Simulation summary

With r2SCAN+U, we obtain for LiNpO₆V (space group P-1) an other spins edge below the valence band top of 0.31 eV and an other spins edge above the conduction band bottom of 0.42 eV.
Calculations on Co₂Ge₂Y (space group I4/mmm) with r²SCAN yield a mean spins with what they induce (Co) of 0.78 μB.
Calculations on MgRh₂Sn₄ (space group R-3m) with r²SCAN yield a states at the Fermi level of 0.42 per eV per atom.
Calculations on TiVSe4 (space group P2/m) with r2SCAN+rVV10 yield a plasma frequency of 2.05 eV, a rms Fermi velocity of 3.49 ×10⁵ m/s, a resistivity times mean free path of 46.6 ×10⁻¹⁶ Ω m², a lowest plasma frequency of 0.98 eV, a highest plasma frequency of 2.49 eV and a resistivity times mean free path along best axis of 31.9 ×10⁻¹⁶ Ω m².
With r2SCAN shifted to the HSE06 gap, we obtain for Bi₂O₆SnSr (space group R3) an onset of direct absorption at 1 per μm of 4.14 eV, a calculated onset above band gap of 0.05 eV, an onset of direct absorption at 10 per μm of 4.18 eV, a direct absorption at 589 nm of 0.00 per μm and an efficiency of an ideal solar cell 0.5 μm thick by direct absorption of 0.0 %.
With r²SCAN, we obtain for In₃Rh₂Ti₂ (space group R-3m) (remark: metallic, and in good metals electrons carry most of the heat) a bulk over shear modulus of 2.91, a longitudinal sound speed of 4.59 km/s, a transverse sound speed of 2.23 km/s, a mean sound speed of 2.50 km/s, a Debye temperature of 283 K and a minimum lattice thermal conductivity of 0.73 W/(m K).
With r2SCAN+rVV10, we obtain for CsGeOS₂Tl (space group C2/m) an electrons per atom (filled shells, S 3p) of 4.7 and a band centre from the valence band top (filled shells, S 3p) of -1.70 eV.
With r²SCAN, we obtain for KO₈P₂Pu (space group C2/m) a nearest neighbours (P–O) of 1.48 Å, a nearest neighbours (Pu–O) of 2.11 Å and a nearest neighbours (K–O) of 2.80 Å.
With HSE, we obtain for ZnNi2SbO6 (space group R3) a calculated least direct gap of 1.68 eV.
With r2SCAN+rVV10, we obtain for Au₄KP₂Rb (space group I-4m2) a formation energy of -0.35 eV/atom.
With r²SCAN, we obtain for IrTa₂Ti (space group Ama2) a colour CIELAB (L*) of 84, a colour CIELAB (a*) of 0.00, a colour CIELAB (b*) of -1 and a colour CIELAB (C*) of 1.
Calculations on Au₅Ca₂Pt₅ (space group Pmmm) with r²SCAN yield a colour CIELAB (L*) of 81, a colour CIELAB (a*) of 0.00, a colour CIELAB (b*) of 4 and a colour CIELAB (C*) of 4.
With r²SCAN, we obtain for PuRu3B2 (space group P6/mmm) an interband ε2 (3 eV) of 14 and an interband ε2 (5 eV) of 9.4.
With r²SCAN, we obtain for HfMn₂Ti (space group P4/mmm) a plasma frequency of 5.88 eV, a rms Fermi velocity of 4.11 ×10⁵ m/s, a resistivity times mean free path of 6.60 ×10⁻¹⁶ Ω m², a lowest plasma frequency of 5.83 eV, a highest plasma frequency of 6.00 eV and a resistivity times mean free path along best axis of 6.04 ×10⁻¹⁶ Ω m².
With r²SCAN, we obtain for PdSnTe (space group Pbca) a field gradient Vzz (Te) of 3.94 ×10²¹ V/m² and a field gradient's asymmetry (Te) of 0.74.
With r²SCAN, we obtain for Ni13Ga2 (space group P-1) a volume of 10.8 Å³/atom.